Calculated properties

crystal, system, theory, remark, per-cell infrared absorption intensity for light polarized normal to the surface [km/mol]
α-cristobalite SiO2(101) with 4.9 single silanols per nm², "band of the skeletal bend at N bonded to two C and Zr (mixed with the Zr-N stretch of N bonded to two C and Zr; one mode per cell) at the reacting site after the step Hf-O-H* + Zr(NMe2)4 → Hf-O-Zr(NMe2)3* + HNMe2 (earlier: HfCl4 binds at O-H and loses Cl as HCl, then H2O replaces the grafted group's Cl with OH, releasing HCl (three times)), 1.6 nm² cell", r2SCAN+rVV10, not checked against measurements; the product may have lower forms, 5.2